{"compound": "clean Mo(110)", "system": "ordered monolayer of the phosphonic acid C12H27O3P (R-PO(OH)2 → RPO3H* + ½ H2, R = dodecyl), grafting density 4.09 molecules/nm², 2 per simulation cell", "method": "BEEF-vdW on rev-vdW-DF2 geometries", "remark": "not checked against measurements", "reaction energy per molecule relative to the uncoated surface and gas-phase molecules (negative = favorable) [eV]": -3.00, "WF of the uncoated surface [eV]": 4.80}
{"compound": "isolated Mo atom adsorbed on Ru(0001) covered by two pseudomorphic Au overlayers", "method": "transition-state theory on r2SCAN+rVV10", "remark": "not checked against measurements; the added element's arrangement is assumed; the prefactor is assumed, and may be tenfold off", "jump rate per path along the easiest diffusion direction at 25 °C [s⁻¹]": 9.8e+07, "jump rate per path along the easiest diffusion direction at 100 °C [s⁻¹]": 1.1e+09, "jump rate per path along the easiest diffusion direction at 250 °C [s⁻¹]": 2e+10, "jump rate per path along the easiest diffusion direction at 400 °C [s⁻¹]": 1e+11}
{"compound": "a-In–Ga–Zn–O with cation ratio In:Ga:Zn = 1:1:2", "system": "In atom (neighbours O at 2.06, 2.13, 2.16, 2.32 and 2.34 Å; nearest metal Zn at 2.98 Å; 2.13 Å from the defect) at an O vacancy (charge +1; the missing O was bonded to 2 In, 1 Ga and 1 Zn; nearest metals Ga at 1.9 Å, In at 2.1 Å, Zn at 2.5 Å, In at 2.7 Å and Ga at 3.0 Å)", "method": "HSE06 on r2SCAN geometries", "remark": "a learned potential made the glass; this form is never the stable one in HSE06", "site-projected s spin magnetisation (PAW sphere) [electrons]": 0.031, "p-projected spin density integrated over the atomic PAW sphere [electrons]": 0.024, "spin-up minus spin-down d occupation in the atom's PAW sphere [electrons]": 0.007}
{"compound": "InGaZnO4 in a low-density amorphous state at 5.24 g/cm³", "system": "In atom (bonded to 4 O and 1 H; to 5 O without the defect; 1.78 Å from the defect) at an O vacancy holding one H (charge -1; as H on metal; the missing O was bonded to 1 Ga and 2 Zn; nearest metals Zn at 1.3 Å, Zn at 1.6 Å, Ga at 1.7 Å, In at 3.1 Å and Zn at 3.5 Å)", "method": "r2SCAN meta-GGA", "remark": "not checked against measurements; a learned potential made the glass; metals trap two of the electrons, and in HSE06 such forms are almost never as stable as charge +1; without the cell's charged background, about 0.2 eV higher per unit of positive charge; with the core hole its sign may differ", "In 1s XPS binding energy shift (initial-state approximation) referenced to the mean of all In sites in the defect-free film [eV]": -0.20, "initial-state chemical shift of the In 1s XPS binding energy from the same atom's defect-free value [eV]": -0.24}
{"compound": "h-BN", "space_group": "P6_3/mmc", "system": "zinc interstitial defect", "method": "HSE06 hybrid DFT", "remark": "a lower state may be missing; this method missed its lab check on levels", "zero-phonon line (ZPL) for hole capture at q = 0 [eV]": 2.97, "relaxation energy for hole capture in charge state 0 [eV]": 0.66, "average phonon energy for hole capture in charge state 0 [meV]": 78, "Huang–Rhys factor (lower bound) for hole capture in the 0 charge state": 8.5, "ΔE_b (classical, nonradiative hole capture, q = 0) [eV]": 2.00, "luminescence peak if a centre of charge 0 captures a hole radiatively [eV]": 2.31}
{"compound": "wurtzite-type AlN containing Hf at 18.8% of cation sites and charge-balancing cation vacancies at 6.25% of cation sites", "system": "cell relaxed to zero stress, single Al36Hf9N48 SQS, all units switched together via the layered hexagonal phase", "method": "r2SCAN+rVV10", "remark": "not checked against measurements", "ferroelectric switching barrier [meV per formula unit]": 97.3, "energy difference between the reversed and initial states at fixed dopant positions [meV per formula unit]": 11.3, "spontaneous polarisation along c, taken as half the switched charge [μC cm⁻²]": 110.9}
{"compound": "α-cristobalite SiO2 (101) with a trimethylsiloxy grafting density of 2.4 nm⁻² and a surface OH density of 2.4 nm⁻²", "system": "surface O atom (bonded to H and Si, and to Ta of the adsorbate; 3.3 Å below the adsorbate-free surface's top heavy atom) beside intact adsorbed TaCl5, at a coverage of 0.61/nm²", "method": "r2SCAN on r2SCAN+rVV10 geometries", "remark": "one of several forms of this termination", "Q_Bader of O (ground state) [e]": -1.47, "O Bader charge (core-hole state, incl. hole charge) [e]": -1.04}
{"compound": "nitrided SiO2 on the polar faces of 4H-SiC", "system": "Si atom (bonded to 2 N at 1.79 to 1.82 Å and 2 C at 1.89 to 1.91 Å; 1.4 Å into the 4H-SiC from the interface at the C face (000-1) of 4H-SiC) in a stack", "method": "r2SCAN ΔSCF on HSE06 geometries", "remark": "atoms' shifts narrowly missed their lab check; one small model of the interface; the frozen core made Si's shifts 12% too large in test molecules", "Si 2p CLS vs. mean BE inside 4H-SiC [eV]": 1.15}